Calculated properties

formula, symmetry, theory, result
Nb3Bi2S6, #193, DFT-r2SCAN, square root of the per-axis mean-square displacement (MSD) of Bi at 0 K 0.038 Å; square root of the per-axis mean-square displacement (MSD) of Nb at 0 K 0.034 Å; square root of the per-axis mean-square displacement (MSD) of S at 0 K 0.046 Å
Fe2K3Se4, #62, r2SCAN+rVV10, square root of the per-axis mean-square displacement (MSD) of K at 0 K 0.066 Å; square root of the per-axis mean-square displacement (MSD) of Fe at 0 K 0.048 Å; square root of the per-axis mean-square displacement (MSD) of Se at 0 K 0.048 Å
zeta-Nb2O5, -, DFT-r2SCAN, square root of the per-axis mean-square displacement (MSD) of Nb at 0 K 0.033 Å; square root of the per-axis mean-square displacement (MSD) of O at 0 K 0.056 Å
GaOF, #92, DFT-r2SCAN, square root of the per-axis mean-square displacement (MSD) of Ga at 0 K 0.038 Å; square root of the per-axis mean-square displacement (MSD) of O at 0 K 0.054 Å; square root of the per-axis mean-square displacement (MSD) of F at 0 K 0.060 Å
InOBr, #59, r2SCAN+rVV10, square root of the per-axis mean-square displacement (MSD) of In at 0 K 0.035 Å; square root of the per-axis mean-square displacement (MSD) of O at 0 K 0.055 Å; square root of the per-axis mean-square displacement (MSD) of Br at 0 K 0.052 Å
Sr2GeN2, P42/mbc, DFT-r2SCAN, square root of the per-axis mean-square displacement (MSD) of Sr at 0 K 0.040 Å; square root of the per-axis mean-square displacement (MSD) of Ge at 0 K 0.041 Å; square root of the per-axis mean-square displacement (MSD) of N at 0 K 0.061 Å
Cu2BaGeS4, #152, DFT-r2SCAN, square root of the per-axis mean-square displacement (MSD) of Ba at 0 K 0.039 Å; square root of the per-axis mean-square displacement (MSD) of Cu at 0 K 0.054 Å; square root of the per-axis mean-square displacement (MSD) of Ge at 0 K 0.040 Å; square root of the per-axis mean-square displacement (MSD) of S at 0 K 0.051 Å
Ca5V3O13, P63/m, DFT-r2SCAN, square root of the per-axis mean-square displacement (MSD) of Ca at 0 K 0.051 Å; square root of the per-axis mean-square displacement (MSD) of V at 0 K 0.040 Å; square root of the per-axis mean-square displacement (MSD) of O at 0 K 0.066 Å
AlGaMgO4, #91, DFT-r2SCAN, square root of the per-axis mean-square displacement (MSD) of Mg at 0 K 0.046 Å; square root of the per-axis mean-square displacement (MSD) of Ga at 0 K 0.034 Å; square root of the per-axis mean-square displacement (MSD) of Al at 0 K 0.042 Å; square root of the per-axis mean-square displacement (MSD) of O at 0 K 0.049 Å
CuHPO4, R-3, DFT-r2SCAN, square root of the per-axis mean-square displacement (MSD) of Cu at 0 K 0.042 Å; square root of the per-axis mean-square displacement (MSD) of H at 0 K 0.136 Å; square root of the per-axis mean-square displacement (MSD) of P at 0 K 0.041 Å; square root of the per-axis mean-square displacement (MSD) of O at 0 K 0.060 Å
AlCuBr4, #112, r2SCAN+rVV10, square root of the per-axis mean-square displacement (MSD) of Cu at 0 K 0.061 Å; square root of the per-axis mean-square displacement (MSD) of Al at 0 K 0.055 Å; square root of the per-axis mean-square displacement (MSD) of Br at 0 K 0.054 Å
ordered Mg0.25Zn0.75Te, #121, r2SCAN+rVV10, square root of the per-axis mean-square displacement (MSD) of Mg at 0 K 0.062 Å; square root of the per-axis mean-square displacement (MSD) of Zn at 0 K 0.051 Å; square root of the per-axis mean-square displacement (MSD) of Te at 0 K 0.040 Å
Zr3SrO4F6, #225, DFT-r2SCAN, square root of the per-axis mean-square displacement (MSD) of Sr at 0 K 0.045 Å; square root of the per-axis mean-square displacement (MSD) of Zr at 0 K 0.031 Å; square root of the per-axis mean-square displacement (MSD) of O at 0 K 0.051 Å; square root of the per-axis mean-square displacement (MSD) of F at 0 K 0.060 Å
Cs2NaMnF6, C2/m, r2SCAN+U, square root of the per-axis mean-square displacement (MSD) of Cs at 0 K 0.046 Å; square root of the per-axis mean-square displacement (MSD) of Na at 0 K 0.063 Å; square root of the per-axis mean-square displacement (MSD) of Mn at 0 K 0.043 Å; square root of the per-axis mean-square displacement (MSD) of F at 0 K 0.070 Å
Ag5YBa2Se6, #12, r2SCAN+rVV10, square root of the per-axis mean-square displacement (MSD) of Ag at 0 K 0.051 Å; square root of the per-axis mean-square displacement (MSD) of Ba at 0 K 0.041 Å; square root of the per-axis mean-square displacement (MSD) of Y at 0 K 0.042 Å; square root of the per-axis mean-square displacement (MSD) of Se at 0 K 0.044 Å
MgBa2S3, #62, r2SCAN+rVV10, square root of the per-axis mean-square displacement (MSD) of Ba at 0 K 0.039 Å; square root of the per-axis mean-square displacement (MSD) of Mg at 0 K 0.056 Å; square root of the per-axis mean-square displacement (MSD) of S at 0 K 0.055 Å